Simulation summary

At the DFT-r2SCAN level, NbPd6Ag [P4/mmm, No. 123] shows an ε″ (interband, 3 eV) of 20 and an ε″ (interband, 5 eV) of 6.5.

At the DFT-r2SCAN level, Sc3Cu4Sn2Si2 [Immm, No. 71] shows an ε″ (interband, 3 eV) of 18 and an ε″ (interband, 5 eV) of 9.7.

At the DFT-r2SCAN level, Co5Zn3 [Cmmm, No. 65] shows an ε″ (interband, 3 eV) of 10 and an ε″ (interband, 5 eV) of 7.6.

According to DFT-r2SCAN, Hf4Ru2In5 [P2/m] has an ε″ (interband, 0.5 eV) of 68, an ε″ (interband, 0.75 eV) of 43, an ε″ (interband, 1 eV) of 35, an ε″ (interband, 1.25 eV) of 34, an ε″ (interband, 1.5 eV) of 28 and an ε″ (interband, 2 eV) of 23.

At the DFT-r2SCAN level, Pd2Zn6Al [C2/m, No. 12] shows an ε″ (interband, 0.5 eV) of 85, an ε″ (interband, 0.75 eV) of 49, an ε″ (interband, 1 eV) of 35, an ε″ (interband, 1.25 eV) of 26, an ε″ (interband, 1.5 eV) of 24 and an ε″ (interband, 2 eV) of 19.

At the DFT-r2SCAN level, Bi2PtO4 [P4/ncc, No. 130] shows an ε″ (interband, 3 eV) of 3.5 and an ε″ (interband, 5 eV) of 5.9.

According to DFT-r2SCAN, LaCoSi2 [R-3m, No. 166] has an ε″ (interband, 3 eV) of 9.7 and an ε″ (interband, 5 eV) of 9.9.

According to DFT-r2SCAN, MnFeIr6 [P4/mmm, No. 123] has an ε″ (interband, 3 eV) of 20 and an ε″ (interband, 5 eV) of 7.4.

At the DFT-r2SCAN level, Ta4NbRh5 [P4/mmm, No. 123] shows an ε″ (interband, 3 eV) of 19 and an ε″ (interband, 5 eV) of 13.

At the DFT-r2SCAN level, Ba4Bi3InO12 [Im-3m, No. 229] shows an ε″ (interband, 3 eV) of 2.0 and an ε″ (interband, 5 eV) of 2.6.

According to DFT-r2SCAN, Y4RuZn3 [P4/mmm, No. 123] has an ε″ (interband, 3 eV) of 13 and an ε″ (interband, 5 eV) of 7.7.

At the DFT-r2SCAN level, Ga5Bi [Cmmm, No. 65] shows an ε″ (interband, 3 eV) of 11 and an ε″ (interband, 5 eV) of 2.2.

According to DFT-r2SCAN, MgFe4Rh5 [P4/mmm] has an ε″ (interband, 0.5 eV) of 34, an ε″ (interband, 0.75 eV) of 21, an ε″ (interband, 1 eV) of 20, an ε″ (interband, 1.25 eV) of 25, an ε″ (interband, 1.5 eV) of 29 and an ε″ (interband, 2 eV) of 29.

At the r2SCAN+U level, Ba2FeSnO6 [Fm-3m, No. 225] shows an ε″ (interband, 0.5 eV) of 20, an ε″ (interband, 0.75 eV) of 14, an ε″ (interband, 1 eV) of 7.2, an ε″ (interband, 1.25 eV) of 3.5, an ε″ (interband, 1.5 eV) of 3.1 and an ε″ (interband, 2 eV) of 0.78.

According to DFT-r2SCAN, HfTi2C3 [P-3m1] has an ε″ (interband, 0.5 eV) of 30, an ε″ (interband, 0.75 eV) of 32, an ε″ (interband, 1 eV) of 26, an ε″ (interband, 1.25 eV) of 21, an ε″ (interband, 1.5 eV) of 18 and an ε″ (interband, 2 eV) of 15.

According to DFT-r2SCAN, Ni5CuZn6 [Cmmm, No. 65] has an ε″ (interband, 3 eV) of 7.6 and an ε″ (interband, 5 eV) of 6.3.

According to DFT-r2SCAN, Sr2Mg12Ag5 [R-3m] has an ε″ (interband, 0.5 eV) of 149, an ε″ (interband, 0.75 eV) of 83, an ε″ (interband, 1 eV) of 40, an ε″ (interband, 1.25 eV) of 23, an ε″ (interband, 1.5 eV) of 13 and an ε″ (interband, 2 eV) of 12.

At the r2SCAN+U level, Cu3MgNi4O12 [Im-3, No. 204] shows an ε″ (interband, 0.5 eV) of 22, an ε″ (interband, 0.75 eV) of 18, an ε″ (interband, 1 eV) of 18, an ε″ (interband, 1.25 eV) of 12, an ε″ (interband, 1.5 eV) of 10 and an ε″ (interband, 2 eV) of 7.6.

At the DFT-r2SCAN level, InSn2 [I4/mmm, No. 139] shows an ε″ (interband, 0.5 eV) of 153, an ε″ (interband, 0.75 eV) of 81, an ε″ (interband, 1 eV) of 50, an ε″ (interband, 1.25 eV) of 36, an ε″ (interband, 1.5 eV) of 33 and an ε″ (interband, 2 eV) of 25.

At the DFT-r2SCAN level, Au4Zn2In [R-3m, No. 166] shows an ε″ (interband, 3 eV) of 5.3 and an ε″ (interband, 5 eV) of 3.7.

According to DFT-r2SCAN, Ta4Nb3W2 [C2/m, No. 12] has an ε″ (interband, 0.5 eV) of 69, an ε″ (interband, 0.75 eV) of 26, an ε″ (interband, 1 eV) of 13, an ε″ (interband, 1.25 eV) of 11, an ε″ (interband, 1.5 eV) of 12 and an ε″ (interband, 2 eV) of 17.

At the DFT-r2SCAN level, LaPdAu [Cmcm, No. 63] shows an ε″ (interband, 3 eV) of 11 and an ε″ (interband, 5 eV) of 9.2.

According to DFT-r2SCAN, AgAu3In [P2_1/m, No. 11] has an ε″ (interband, 0.5 eV) of 117, an ε″ (interband, 0.75 eV) of 71, an ε″ (interband, 1 eV) of 43, an ε″ (interband, 1.25 eV) of 23, an ε″ (interband, 1.5 eV) of 15 and an ε″ (interband, 2 eV) of 8.3.

At the DFT-r2SCAN level, Fe3SnGe2 [P6/mmm, No. 191] shows an ε″ (interband, 0.5 eV) of 71, an ε″ (interband, 0.75 eV) of 52, an ε″ (interband, 1 eV) of 34, an ε″ (interband, 1.25 eV) of 33, an ε″ (interband, 1.5 eV) of 27 and an ε″ (interband, 2 eV) of 18.

According to DFT-r2SCAN, Ca2NiIrZn [Imm2, No. 44] has an ε″ (interband, 3 eV) of 12 and an ε″ (interband, 5 eV) of 4.1.

At the DFT-r2SCAN level, La2Rh3Ga5 [Ibam, No. 72] shows an ε″ (interband, 0.5 eV) of 66, an ε″ (interband, 0.75 eV) of 45, an ε″ (interband, 1 eV) of 38, an ε″ (interband, 1.25 eV) of 27, an ε″ (interband, 1.5 eV) of 23 and an ε″ (interband, 2 eV) of 16.

According to DFT-r2SCAN, WFe2Zn [Fm-3m] has an ε″ (interband, 0.5 eV) of 53, an ε″ (interband, 0.75 eV) of 46, an ε″ (interband, 1 eV) of 35, an ε″ (interband, 1.25 eV) of 31, an ε″ (interband, 1.5 eV) of 32 and an ε″ (interband, 2 eV) of 26.

According to DFT-r2SCAN, AgSn [P6_3/mmc, No. 194] has an ε″ (interband, 0.5 eV) of 37, an ε″ (interband, 0.75 eV) of 54, an ε″ (interband, 1 eV) of 53, an ε″ (interband, 1.25 eV) of 54, an ε″ (interband, 1.5 eV) of 33 and an ε″ (interband, 2 eV) of 14.

At the DFT-r2SCAN level, Ti4Fe3Co2 [P-3m1, No. 164] shows an ε″ (interband, 3 eV) of 22 and an ε″ (interband, 5 eV) of 9.7.

According to DFT-r2SCAN, YHgTl [P-3m1, No. 164] has an ε″ (interband, 0.5 eV) of 25, an ε″ (interband, 0.75 eV) of 19, an ε″ (interband, 1 eV) of 24, an ε″ (interband, 1.25 eV) of 41, an ε″ (interband, 1.5 eV) of 43 and an ε″ (interband, 2 eV) of 28.

According to r2SCAN+rVV10, Rb2TlSb2 [C2/m, No. 12] has an ε″ (interband, 0.5 eV) of 8.4, an ε″ (interband, 0.75 eV) of 6.7, an ε″ (interband, 1 eV) of 6.2, an ε″ (interband, 1.25 eV) of 8.6, an ε″ (interband, 1.5 eV) of 7.4 and an ε″ (interband, 2 eV) of 5.8.

According to DFT-r2SCAN, Au7Bi2 [R-3m, No. 166] has an ε″ (interband, 0.5 eV) of 79, an ε″ (interband, 0.75 eV) of 63, an ε″ (interband, 1 eV) of 43, an ε″ (interband, 1.25 eV) of 36, an ε″ (interband, 1.5 eV) of 39 and an ε″ (interband, 2 eV) of 22.